Within hybrid DFT (HSE06), NbTa3 in Immm (at 8 GPa) (remark: without LO-TO splitting) is found to have an ω_max(Γ) of 213 cm⁻¹.

Within hybrid DFT (HSE06), Fr1 Ga1 O2 in I-42d (remark: without LO-TO splitting) is found to have an ω_max(Γ) of 826 cm⁻¹.

MoVC2 in P63/mmc was studied in PET-OMat-S (machine-learned potential) (remark: without LO-TO splitting), where its ω_max(Γ) equals 708 cm⁻¹.

Within PET-OMat-S (machine-learned potential), Nb1 Pd2 in Immm (under 2 GPa pressure) (remark: without LO-TO splitting) is found to have an ω_max(Γ) of 190 cm⁻¹.

Within DFT-PBEsol, Be1 Te2 Zn1 in Pmc21 (remark: without LO-TO splitting) is found to have an ω_max(Γ) of 474 cm⁻¹.

Within DFT-PBEsol, Ag2 Al1 In1 Zn2 Zr2 in P-4m2 (remark: without LO-TO splitting) is found to have an ω_max(Γ) of 234 cm⁻¹.

Mg1 Sb1 Tl1 in P4/nmm was studied in DFT (LDA) (remark: without LO-TO splitting), where its ω_max(Γ) equals 239 cm⁻¹.

C1 Cd1 Sc1 Y2 in P4/mmm was studied in hybrid DFT (HSE06) (remark: without LO-TO splitting), where its ω_max(Γ) equals 448 cm⁻¹.